DFT results

O vacancy with added 2 F near the interface of amorphous Al2O3 on SnO(001), distance from interface 1 into the SnO: 2.7 Å by HSE06+D3(BJ) (remark: one site in one model; includes a wider rearrangement of the stack; a lower state of another sort isn't counted; its depth differs with its charge; not checked against measurements) => binding energy (positive if bound) relative to 2 separate atoms of interstitial F 5.5 Å into the SnO (Fermi level at the VBM of SnO) 1.56 eV, binding energy (positive if bound) relative to 2 separate atoms of interstitial F 5.5 Å into the SnO (Fermi level at mid-gap of SnO) 2.05 eV, binding energy (positive if bound) relative to 2 separate atoms of interstitial F 5.5 Å into the SnO (Fermi level at the CBM of SnO) 2.27 eV